the P-decorated Σ5(001) twist GB in fcc-Rh (boundary loaded with 1.38 solute atoms per nm²) was studied in GGA-PBEsol (remark: the same calculation in r2SCAN missed its lab check), where its segregation energy from its most stable site in bulk Rh (negative if bound) (most stable site) equals -1.17 eV.